According to LDA, a 180°-twisted (antiparallel) ZrSe2 bilayer whose stacking slides from AbC AcB to AbC BaC (under a vertical pressure of 8 GPa, sites lettered from the bottom, anions in capitals) (remark: the same calculation in r2SCAN+rVV10 missed its lab check) has a width of a shear domain wall (Frenkel-Kontorova model) of 2.09 nm.
At the optB86b-vdW level, a 0°-aligned H-MoTe2 bilayer undergoing interlayer slip from AbA BcB to AbA CaC (at -2% biaxial strain, sites lettered from the bottom, anions in capitals) (remark: the same calculation in r2SCAN+rVV10 missed its lab check; sensitive to the choice of valence shells) shows a width of a shear domain wall (Frenkel-Kontorova model) of 3.66 nm.
According to r²SCAN+rVV10, a parallel bilayer of MoSe2 sliding from AbA BcB to AbA CaC stacking (under a vertical pressure of 0.5 GPa, sites lettered from the bottom, anions in capitals) (remark: this method missed its lab check) has a width of a shear domain wall (Frenkel-Kontorova model) of 3.70 nm.
At the optB86b-vdW level, parallel-stacked bilayer MoS2 along the AbA BcB → AbA CaC sliding path (at -1% biaxial strain, sites lettered from the bottom, anions in capitals) (remark: the same calculation in r2SCAN+rVV10 missed its lab check; sensitive to the choice of valence shells) shows a width of a shear domain wall (Frenkel-Kontorova model) of 4.10 nm.